Hf3N2 (C2/m) by r2SCAN meta-GGA -> formation energy -1.5 eV/atom
TaNi3Ir4 (I4/mmm) by r2SCAN meta-GGA -> formation energy -0.2 eV/atom
Cu2ZnSiS4 (Pmn21) by r2SCAN+rVV10 -> formation energy -0.7 eV/atom
NiSc2Si3 (Pmmn) by r2SCAN meta-GGA -> formation energy -0.8 eV/atom